Ga3AlP4 (P-43m) | r²SCAN | mean phonon frequency (Ga): 179 cm-1 | mean phonon frequency (Al): 318 cm-1 | mean phonon frequency (P): 317 cm-1
Na4FePtO6 (C2), at 600 K | r2SCAN+U | frequency below which heat is carried (50%): 76 cm-1 | frequency below which heat is carried (90%): 212 cm-1
rhombohedral Al1 F6 Ru1 (R-3, no. 148) | r2SCAN and HSE06 | electronic permittivity: 2.42 | ionic permittivity: 2.54 | refractive index: 1.56 | birefringence: 0.008 | reflectance below the gap: 0.047 | electronic polarisability: 7.01 Å³ per formula unit
orthorhombic Al1 O4 V1 (Cmcm, no. 63), valence-band holes | r2SCAN + spin-orbit coupling | Seebeck coefficient at 300 K (doping 1e+18 per cm³): 593 μV/K | Seebeck coefficient at 300 K (doping 1e+19 per cm³): 396 μV/K | Seebeck coefficient at 300 K (doping 1e+20 per cm³): 208 μV/K | Seebeck coefficient at 300 K (doping 1e+21 per cm³): 84 μV/K
orthorhombic Cr1 La1 S3 (Pnma, no. 62), at 600 K | r²SCAN | median free path (heat carriers): 16 nm | median speed (heat carriers): 2.8 km/s | median lifetime (heat carriers): 4.9 ps
Sr2GaGeP (P21/m), electrons | HSE06 + spin-orbit coupling | Seebeck coefficient at 300 K (doping 1e+18 per cm³): -542 μV/K | Seebeck coefficient at 300 K (doping 1e+19 per cm³): -346 μV/K | Seebeck coefficient at 300 K (doping 1e+20 per cm³): -164 μV/K | Seebeck coefficient at 300 K (doping 1e+21 per cm³): -40 μV/K
tetragonal Ag1 Ga1 O4 Zn2 (I-42m, no. 121) | r²SCAN | nearest neighbours (Ga–O): 1.85 Å | nearest neighbours (Zn–O): 1.99 Å | nearest neighbours (Ag–O): 2.31 Å
cubic Fe1 Ga1 Nb1 Ru1 (F-43m, no. 216) | r²SCAN | rms displacement along one axis at 298 K (Nb): 0.053 Å | rms displacement along one axis at 298 K (Fe): 0.060 Å | rms displacement along one axis at 298 K (Ru): 0.053 Å | rms displacement along one axis at 298 K (Ga): 0.063 Å